Calculated properties

Compound & Symmetry & Functional & Electrons per atom (filled shells, Zr 4d) & Band centre from the Fermi level (filled shells, Zr 4d) [eV] & Electrons per atom (filled shells, Ag 4d) & Band centre from the Fermi level (filled shells, Ag 4d) [eV] & Electrons per atom (filled shells, Sn 5s) & Band centre from the Fermi level (filled shells, Sn 5s) [eV] \\
\hline
MgZrAgSn & No. 47 & r2SCAN & 3.5 & -1.94 & 9.8 & -5.21 & 1.5 & -8.03 \\